Crystal & Space group & System & Functional & Remark & Result & experimental value \\
\hline
In$_2$Zn$_2$As$_2$SeS & #6 & +3.38% shear, axes [100] and [010] & HSE & - & strong-absorption onset (α = 10 μm⁻¹) 2.725 eV; 589 nm reflectivity 25.88 %; real refractive index (589 nm) 3.058; extinction coefficient at 589 nm 0.185; real refractive index (193 nm) 1.944; extinction coefficient at 193 nm 2.337 & - \\
HgPb$_3$Se$_2$Te$_2$ & #38 & - & sX-LDA & - & strong-absorption onset (α = 10 μm⁻¹) 1.446 eV; 589 nm reflectivity 50.76 %; real refractive index (589 nm) 4.864; extinction coefficient at 589 nm 2.264; real refractive index (193 nm) 1.284; extinction coefficient at 193 nm 1.559 & - \\
NaGaTe2 & No. 115 & - & HSE & - & strong-absorption onset (α = 10 μm⁻¹) 3.026 eV; 589 nm reflectivity 20.48 %; real refractive index (589 nm) 2.640; extinction coefficient at 589 nm 0.174; real refractive index (193 nm) 2.108; extinction coefficient at 193 nm 1.946 & - \\
SnSc$_2$ZnO$_6$ & #146 & with the lattice vectors of ZnIn$_2$SnO$_6$ & DD-r2SCANH & - & strong-absorption onset (α = 10 μm⁻¹) 6.158 eV; 589 nm reflectivity 10.17 %; real refractive index (589 nm) 1.936; extinction coefficient at 589 nm 0.000; real refractive index (193 nm) 2.486; extinction coefficient at 193 nm 0.217 & - \\
AgCNSe & #58 & with the lattice vectors of AgCNS & HSE & - & strong-absorption onset (α = 10 μm⁻¹) 4.335 eV; 589 nm reflectivity 11.23 %; real refractive index (589 nm) 2.008; extinction coefficient at 589 nm 0.000; real refractive index (193 nm) 1.909; extinction coefficient at 193 nm 1.208 & - \\
Cd2Zn2SeTe3 & P-4m2 & - & AK13 & - & strong-absorption onset (α = 10 μm⁻¹) 2.820 eV; 589 nm reflectivity 23.78 %; real refractive index (589 nm) 2.897; extinction coefficient at 589 nm 0.124; real refractive index (193 nm) 2.059; extinction coefficient at 193 nm 1.872 & - \\
AgInTe2 & Pna21 & - & B1WC & - & strong-absorption onset (α = 10 μm⁻¹) 2.210 eV; 589 nm reflectivity 29.53 %; real refractive index (589 nm) 3.339; extinction coefficient at 589 nm 0.356; real refractive index (193 nm) 1.693; extinction coefficient at 193 nm 2.214 & AgInTe2 (chalcopyrite, I-42d): refractive index = 3.4 \\
Ga$_4$PAsSb$_2$ & #38 & 1 GPa & r²SCAN & - & strong-absorption onset (α = 10 μm⁻¹) 1.828 eV; 589 nm reflectivity 38.53 %; real refractive index (589 nm) 4.119; extinction coefficient at 589 nm 0.774; real refractive index (193 nm) 1.141; extinction coefficient at 193 nm 2.557 & - \\
CaNaP & #216 & - & r2SCAN50 & - & strong-absorption onset (α = 10 μm⁻¹) 5.028 eV; 589 nm reflectivity 12.70 %; real refractive index (589 nm) 2.108; extinction coefficient at 589 nm 0.000; real refractive index (193 nm) 3.103; extinction coefficient at 193 nm 1.199 & - \\
AlAsSiS & P3m1 & +0.5% biaxial strain in the (0001) plane & RS-DDH & - & strong-absorption onset (α = 10 μm⁻¹) 3.210 eV; 589 nm reflectivity 24.05 %; real refractive index (589 nm) 2.925; extinction coefficient at 589 nm 0.000; real refractive index (193 nm) 2.266; extinction coefficient at 193 nm 1.968 & - \\
SnRaLiNaSe$_4$ & #82 & - & DD-r2SCANH & - & strong-absorption onset (α = 10 μm⁻¹) 4.016 eV; 589 nm reflectivity 15.01 %; real refractive index (589 nm) 2.265; extinction coefficient at 589 nm 0.000; real refractive index (193 nm) 2.653; extinction coefficient at 193 nm 1.692 & - \\
gallium dibromide & #12 & 6 GPa & LAK & - & strong-absorption onset (α = 10 μm⁻¹) 3.841 eV; 589 nm reflectivity 14.83 %; real refractive index (589 nm) 2.252; extinction coefficient at 589 nm 0.000; real refractive index (193 nm) 2.251; extinction coefficient at 193 nm 1.050 & - \\
Cs$_3$SF & #221 & with the lattice vectors of Rb$_3$SF & evGW@r2SCAN & doubtful: the result may have an error that comes from the set-up or the analysis & strong-absorption onset (α = 10 μm⁻¹) 5.339 eV; 589 nm reflectivity 8.872 %; real refractive index (589 nm) 1.849; real refractive index (193 nm) 2.444; extinction coefficient at 193 nm 0.682 & - \\
Sb$_4$Se$_2$S$_3$ & #15 & - & r2SCAN+rVV10 & - & strong-absorption onset (α = 10 μm⁻¹) 1.585 eV; 589 nm reflectivity 38.50 %; real refractive index (589 nm) 3.877; real refractive index (193 nm) 1.420; extinction coefficient at 193 nm 1.816 & - \\
Y2Ga4ScAlN8 & Amm2 & -1% uniaxial strain along [001] & DD-r2SCANH & - & strong-absorption onset (α = 10 μm⁻¹) 4.302 eV; 589 nm reflectivity 17.03 %; real refractive index (589 nm) 2.405; extinction coefficient at 589 nm 0.000; real refractive index (193 nm) 2.911; extinction coefficient at 193 nm 1.562 & - \\
chalcopyrite magnesium silicon arsenide & - & +2.25% shear, axes [100] and [001] & CAM-B3LYP & - & strong-absorption onset (α = 10 μm⁻¹) 5.431 eV; 589 nm reflectivity 18.61 %; real refractive index (589 nm) 2.518; extinction coefficient at 589 nm 0.000; real refractive index (193 nm) 3.485; extinction coefficient at 193 nm 1.576 & - \\